Computed values

Ba2LuO5 (#123)
functional: r2SCAN
remark: the magnetic order is undecided
magnetic moment: 0.12 μB per atom

NbBiO3 (#51)
functional: r2SCAN+rVV10
magnetic moment: 0.00 μB per atom

Lu2RuO6 (I4/mmm)
functional: r2SCAN
remark: the magnetic order is undecided
magnetic moment: 0.00 μB per atom

Ag2Y2CaO5 (#166)
functional: r2SCAN
magnetic moment: 0.00 μB per atom

Nb3GaN6 (#164)
functional: r2SCAN
remark: the magnetic order is undecided
magnetic moment: 0.02 μB per atom

Bi6SrRb (#225)
functional: r2SCAN+rVV10
magnetic moment: 0.00 μB per atom

Sn8MgCs6 (#205)
functional: r2SCAN
magnetic moment: 0.00 μB per atom

TaInF8 (#147)
functional: r2SCAN+rVV10
magnetic moment: 0.00 μB per atom

MoP2S2 (#164)
functional: r2SCAN+rVV10
magnetic moment: 0.00 μB per atom

Ta3InN6 (#12)
functional: r2SCAN
magnetic moment: 0.00 μB per atom

MoSrO3 (#15)
functional: r2SCAN
magnetic moment: 0.00 μB per atom

InZn2N (#1)
functional: r2SCAN
magnetic moment: 0.00 μB per atom